crystal; system; method; remark; result
gaseous ZrCpMe; name: (cyclopentadienyl)(methyl)zirconium; r2SCAN-D4//ωB97X-D3(BJ); "not checked against measurements; a ground state's spin is unsure"; "adiabatic electron affinity E_ea 0.59 eV; VDE (anion) 0.61 eV"
polar o-phase HfO2 with Zr replacing 75% of the cations plane by plane, in adjacent cation planes normal to its b axis; unstressed, Zr24Hf8O64 simulation cell, polarization switching of 32 f.u. along the lowest unconstrained path identified; r2SCAN+rVV10; not checked against measurements; ferroelectric switching barrier 49.2 meV per formula unit
low-cristobalite SiO2(101) carrying 4.9 single (Q³) SiOH groups per 100 Å²; "reaction O-SiH3* + H → O-SiH2* + H2 (hydrogen abstraction by a radical; following O-H* + SiH3(NiPr2) → O-SiH3* + HNiPr2; the grafted Si is bonded to one O of the surface), lateral cell size 1.63 nm²"; HSE06-D3(BJ)//r2SCAN+rVV10 with a ωB97M-V cluster correction; "not checked against measurements; no other adsorption site was searched"; binding energy of the reactant to the surface (negative if bound) -0.01 eV
gas-phase ion-pair formation e⁻ + SiMe3(vinyl) → SiMe2(vinyl)⁺ + CH3⁻ + e⁻; -; CCSD(T)//ωB97X-D3(BJ); not checked against measurements; E_th (thermochemical, 0 K) 10.00 eV
bare Cu(111); reaction SiMe2(NMe2)2 → SiMe2(NMe2)* + NMe2* (SiMe2(NMe2)2 = bis(dimethylamino)dimethylsilane), 0.88 nm² cell; r2SCAN+rVV10; crowded by its periodic images; "Si–N separation at the saddle point for the bond that breaks 2.36 Å; lower bound on the imaginary frequency of the transition state 76 cm⁻¹"
Zn and Ti co-doped wurtzite AlN (8.33% and 8.33% of cation sites, respectively); zero external stress, single Al40Zn4Ti4N48 SQS cell, lowest-lying free (unconstrained) switching path found, 48-f.u. cell; HSE06 on r2SCAN+rVV10 geometries; not checked against measurements; ferroelectric switching barrier 77.1 meV per formula unit
bare Ru(0001) slab; Ru atom (bonded to 10 C) of intact adsorbed Ru(EtCp)2, surface concentration Γ = 0.99 nm⁻²; r2SCAN ΔSCF on r2SCAN+rVV10 geometries; "its lab check passed, but had no case like this; at best metastable, as a reacted form is lower; a charge-transfer final state, so the main line may lie higher; less sure for a transition metal in a compound"; "Ru 3d5/2 XPS peak position on a Fermi-referenced binding-energy scale calibrated with one measured line 280.43 eV; ruthenium 3d5/2 core-electron binding energy shift (ΔCEBE) from the same level in the substrate 0.43 eV; final-state contribution to the Ru 3d5/2 core-level shift relative to the substrate peak 0.90 eV"
Hf substituting for one Mo atom at a depth of 1.1 Å in Si-terminated tetragonal MoSi2(112); -; BEEF-vdW on rescaled rev-vdW-DF2 geometries; the same calculation in rev-vdW-DF2 missed its lab check on pure metals; "Hf_Mo defect formation energy with chemical potentials from solid Hf and solid Mo 0.50 eV; segregation energy ΔE_seg referenced to a like site 5.0 Å beneath the surface (negative values favour this site) -0.71 eV"
low-density a-InGaZnO4 (ρ = 5.24 g/cm³); "Ga atom (neighbours O at 1.81, 1.81, 1.85 and 1.94 Å; nearest metal Zn at 3.02 Å; 2.34 Å from the defect) at interstitial H (charge +1; as a hydroxyl; nearest metals Ga at 2.3 Å, Zn at 2.6 Å, In at 2.6 Å, Zn at 3.1 Å and Zn at 3.4 Å)"; r2SCAN meta-GGA; "such values missed their lab check; a learned potential made the glass"; "quadrupole interaction constant C_Q of the ⁷¹Ga nucleus 22.1 MHz; electric field gradient asymmetry parameter 0.19"
gaseous TiCl2(NEt2)⁺; rearranged, cation of: dichloro(diethylamido)titanium; ωB97M-V//ωB97X-D3(BJ); -; ground-state 2S + 1 value 1
the gas-phase dissociation AlH2I⁻ → AlH2⁻ + I; -; ωB97M-V//ωB97X-D3(BJ); not checked against measurements; D(0 K) 3.28 eV
polar Pca2₁ phase of HfO2 with 3.12 cat.% Be and compensating vacancies on 1.56% of O sites; (111) film, equibiaxial strain 0%, one SQS realization, cell contents Hf31BeO63; r2SCAN+rVV10; -; "effective CN of Be 3.0; mean interatomic distance from Be to its bonded neighbors 1.565 Å; effective CN of Hf 6.7; mean interatomic distance from Hf to its bonded neighbors 2.125 Å; effective CN of O 3.3; mean interatomic distance from O to its bonded neighbors 2.100 Å"